Calculations on TaAlB4 [P6/mmm] with DFT-r2SCAN yield a mean Bader charge on tantalum atoms of 1.41 e, a mean Bader charge on aluminum atoms of 2.35 e and a mean Bader charge on boron atoms of -0.94 e.
With DFT-r2SCAN, we obtain for Ni2MnAl [I4/mmm] a nickel site moment of 0.64 μB, a manganese site moment of 3.62 μB and an aluminum site moment of -0.04 μB.
With DFT-r2SCAN, we obtain for V<sub>3</sub>CrRh [C2/m, No. 12] a V<sub>zz</sub>(Cr) of 1.94 ×10²¹ V/m², a Cr-site field-gradient asymmetry parameter of 0.19, a Cr quadrupolar coupling constant C<sub>Q</sub> (absolute value) of 7.03 MHz and a maximum chromium nuclear quadrupole resonance (NQR) frequency of 3.54 MHz.
With DFT-r2SCAN, we obtain for TiTaGe [P-62m, No. 189] a bulk modulus K of 180 GPa.